Simulation summary

Calculations on a sheet of NbWS2Se2 (in-plane ε_xx = ε_yy = +0.75%) with GGA-PBE yield a calculated band gap of 0.00 eV.
Calculations on orthorhombic RuNbO4 (Cmmm) with r²SCAN (remark: doubtful: it includes the strain energy of another functional's geometry) yield a heat of formation of -2.07 eV/atom.
Calculations on monoclinic CdSnO3 (Cm) (+2% (100) biaxial strain) with GGA-PBE (remark: doubtful: the gap is so narrow that the bands may be inverted) yield a m_e* of 0.09 m0.
With GGA-PBE, we obtain for SrBeO2 (Cmcm) (remark: doubtful) a directionally averaged hole effective mass (harmonic mean) of 1.375 m0.
Calculations on rhombohedral C3Si2 (R3m) (-2% (11-20) biaxial strain) with MEAM (force field) yield an energy difference ΔE with respect to the unstrained lattice of 4.951 meV/atom and a mean in-plane stress σ_∥ (positive = tensile) of -10.05 GPa.
With HSEsol, we obtain for cubic SnO2 (Fd-3m) a calculated smallest valence-to-conduction band gap at the same k-point of 3.400 eV. As measured, SnO2 (P42/mnm) has a band gap of 3.6 eV (n-type).
Calculations on monoclinic SnGeSi2O8 (Pm) (+2% (001) biaxial strain) with GGA-PBEsol yield a volume per atom of 9.5 Å3/atom.
Calculations on MgCu2SnS4 (I-4) (+0.75% uniaxial strain along [001]) with PBE+D3(BJ) yield a m_e* of 0.13 m0.